Crystal & Case & Theory & Remark & Core-level Hf 4f7/2 binding-energy shift (relative to the substrate's own line) [eV] \\
\hline
fluorinated (1̄11) face of monoclinic-phase HfO₂ carrying 18.3 fluorine atoms per square nanometer & surface Hf atom (bonded to 3 O, 4 F and H; 2.2 Å below the adsorbate-free surface's top heavy atom) beside intact adsorbed SiH3(NiPr2), coverage = 0.76/nm2 & HSE06 ΔSCF on r2SCAN+rVV10 geometries & its lab check passed, but had no case like this; the surface is metastable, as it has a lower form; a bond of the surface opens; less sure, as electrons probably drifted into a level that the hole pulls down; less sure for a transition metal in a compound & 0.67 \\